Simulation summary

Compound	Case	Theory	Remark	Smallest bonded Co–Si distance [angstrom]	d_max(Co–Si) [angstrom]	Substrate–adsorbate bond distance d(Co–Al) [angstrom]
adsorbate-free CoSi2(111) cut to expose an intact Si-Co-Si sandwich layer	surface Co atom (bonded to 7 Si, and to Al of the adsorbate; 0.6 Å below the adsorbate-free surface's top heavy atom) beside intact adsorbed AlMe2Cl, coverage 0.91 per nm²	r²SCAN+rVV10	at best metastable, as a reacted form is lower	2.24	2.35	2.56